First-principles data

crystal & symmetry & case & theory & result \\
\hline
AlWTiC & No. 164 & point defect Zn$_\text{Al}$, 12.5% Zn doping & DFT-LDA & density of states within about 0.4 eV of the Fermi level 0.375 states/eV per atom \\
wolframite InTaO4 & P2/c & neutral O vacancy (next to 1 In and 2 Ta), 24-atom cell, from the pure elements & r2SCAN+D3(BJ) & defect formation energy 4.99 eV \\
L11 CuNi & - & - & GGA-PBEsol & net moment 0.00 μB per atom \\
VSc$_{2}$(11$\bar{2}$0) & No. 187 & thickness t = 7.0 Å & GGA-PBE & density of states within about 0.2 eV of the Fermi level 1.165 states/eV per atom; spin polarisation near the Fermi level -23.99 %; largest spin moment on one atom 2.776 μB \\
InCu$_{2}$ScO$_{4}$(010) & No. 12 & thickness t = 8.1 Å & MS2 & ionization potential 4.21 eV \\
beta-Ga$_{2}$O$_{3}$(001) & - & thickness t = 11.3 Å & GGA-PBEsol & mean distance to the nearest neighbour 1.850 Å; distance between the film's outermost nuclei 10.39 Å; shortest distance between two atoms 1.795 Å \\
TaP(110) & No. 109 & thickness t = 4.7 Å & GGA-PBEsol & mean distance to the nearest neighbour 2.478 Å; distance between the film's outermost nuclei 3.820 Å; shortest distance between two atoms 2.445 Å \\
Cu$_{5}$Ni(001) & No. 10 & thickness t = 12.5 Å & GGA-PBE & density of states within about 0.2 eV of the Fermi level 0.489 states/eV per atom \\